DFT results

compound, system, theory, remark, "core-level Zr 3d5/2 binding energy (from the vacuum level of the adsorbate-free surface, calibrated to one measured line) [eV]"
hydroxylated (-111) face of monoclinic-phase ZrO2 bearing 4.5 bridging OH groups per square nanometer, "surface Zr atom (bonded to 6 O, and to Cl of the adsorbate; 1.6 Å below the adsorbate-free surface's top heavy atom; one of 2 alike) beside the adsorbed product of the step O-H* + BCl3 → O-BCl2* + HCl, adsorbed at a surface density of 0.75 × 10¹⁴ per cm²", PBEsol ΔSCF on r2SCAN+rVV10 geometries, "its lab check passed, but had no case like this; its calibration, in a metal, may not carry over; the product may have lower forms; less sure for a transition metal in a compound", 185.86